Simulation summary

optB88-vdW//r2SCAN+rVV10 run on a-SiO2 slab with 4.1 surface OH per nm², reaction [C2H3O2]* + Mo(CO)6 → [C2H3O2]Mo(CO)5* + CO at a full inhibitor layer of acetic acid (bound by AcOH + OH* → C2H3O2* + H2O; 3.4 per nm²), less one molecule per cell,, 1.45 nm² cell (remark: not checked against measurements; one patch of a glass that a learned potential made; the slab has a lower form) finished: transition-state energy (relative to the separated reactants) = 0.66 eV, activation barrier (from the adsorbed state) = 1.43 eV, reaction energy (from the separated reactants to the adsorbed products) = 0.05 eV, reaction energy (from the separated reactants to the separated products) = 0.31 eV